Computed values

a-InGaZnO4, Ga atom (neighbours O at 1.89, 1.89, 1.92 and 2.01 Å; H at 1.75 Å; nearest metal Ga at 2.95 Å; 1.75 Å from the defect) at interstitial H (charge -1; as H on metal; nearest metals Ga at 1.8 Å, In at 2.0 Å, Zn at 2.3 Å, Ga at 2.9 Å and In at 3.2 Å) by r2SCAN ΔSCF (remark: not checked against measurements; a learned potential made the glass; usually not the lowest form at this charge; includes a lasting rearrangement of the glass; without the cell's charged background, about 0.2 eV higher per unit of positive charge) => Ga 2p chemical shift in binding energy, referenced to the average of all Ga sites in the defect-free film -0.16 eV
La2Pd2In (P4/mbm), r2SCAN structure by r2SCAN with spin–orbit coupling + Boltzmann transport with a constant mean free path (remark: the same calculation in r2SCAN missed its lab check; the mean Hall coefficient's sign depends on the scattering that is assumed) => initial slope dρ_H/dB of the ordinary Hall resistivity for B ∥ a at 295 K (negative if electron-like) 0.931 ×10⁻¹⁰ m³/C, ordinary part of the weak-field Hall coefficient at 295 K for H//c (RH < 0 if electron-like) 3.05 ×10⁻¹⁰ m³/C, low-field ordinary Hall constant at 295 K, averaged over field directions (positive if hole-like) 1.64 ×10⁻¹⁰ m³/C